Computed values

harmonic transition-state theory on optB88-vdW//rev-vdW-DF2 gives the reaction TiBr4* → TiBr3* + Br* on Al-terminated γ-TiAl(110) precovered with 3.7 CH3CH(CH2)CH3 per nm² (A = 1.37 nm²) (remark: the same calculation in rev-vdW-DF2 missed its lab check on clean surfaces' barriers; the surface itself rearranges; the program warned about an electronic state; an adsorbed state may be short-lived; the layer rearranges into a higher form than its reference, and a lower one may exist; may include a further rebuilding of the surface; getting through the layer probably has a higher barrier; no saddle, as the path falls straight to the products; may be too fast, as any rise to the separated fragments isn't counted) a log10 of the forward rate constant in s⁻¹ at 200 °C of 10.9, a log10 of the forward rate constant in s⁻¹ at 300 °C of 10.9 and a log10 of the forward rate constant in s⁻¹ at 400 °C of 11.0.

DD-r²SCAN predicts that vanadium (V, which isn't a vacancy) on Al's site in wurtzite AlN in P63mc (net spin 1 μB at charge +1 and 2 μB at charge 0) (remark: such barriers missed their lab check, and real ones can be far lower) has a classical h⁺ capture barrier (CCD curve crossing, q<sub>initial</sub> = 0) of 0.92 eV and a Marcus barrier height for hole trapping at the defect with charge 0 of 0.81 eV.

HSE predicts that interstitial Cl in galena (PbS) in Fm-3m (remark: the guest may have taken a host atom's site) has a d<sub>NN</sub>(Cl–Pb) at q = +1 of 3.04 Å.

r²SCAN+rVV10 predicts that the reaction Hf* + 4 F* + 4 SiH4(g) → Hf vacancy + HfH4(g) + 4 SiH3F(g) at a top Hf atom (originally bonded to 6 F) on a-HfOF<sub>2</sub> (cell area 1.39 nm²) (remark: this method missed its lab check on which materials etch; one site of one small amorphous model) has an overall reaction energy, normalised to the number of atoms removed of 7.95 eV.

r²SCAN+rVV10 predicts that the reaction Ga* + 3 F* + 2 Ga(NMe2)3(g) → 3 GaF(NMe2)2(g) at the added Ga atom (originally bonded to 6 F) on GaF<sub>3</sub>(01-12) with an extra GaF<sub>3</sub> formula unit (cell area 2.01 nm²) (remark: this method missed its lab check on which materials etch) has an overall reaction energy, normalised to the number of atoms removed of 2.30 eV.

RPBE//r²SCAN+rVV10 gives the reaction H2S(g) → SH* + H* (dissociative adsorption; SH goes to the Ga atom and H to the Sb atom) at two bonded surface atoms (bare Ga and bare Sb) on clean GaSb (110) (surface supercell of 1.58 nm²) (remark: not checked against measurements) an adsorption energy prior to reaction, negative for binding of -0.20 eV and a reaction energy from separated reactants to product of -0.20 eV.

r²SCAN gives diffusion of the pair of substitutional Ti and a vacancy on Si sites along the Σ11 (113)[1-10] symmetric tilt grain boundary in fluorite CoSi2 (remark: not checked against measurements) a defect segregation energy with respect to bulk CoSi<sub>2</sub> (negative = bound) of -2.96 eV.

HSE gives a C atom (bonded to 3 Si at 1.78 to 1.79 Å; 1.9 Å from the defect's centre; 6.4 Å into the 4H-SiC from the interface at the Si face (0001) of 4H-SiC) at a Si vacancy (charge -2; 5.8 Å into the 4H-SiC from the interface at the Si face (0001) of 4H-SiC) in a stack of SiO<sub>2</sub>/4H-SiC (polar faces) (remark: one small model of the interface) a ground-state C partial charge from intrinsic atomic orbitals of -1.19 e.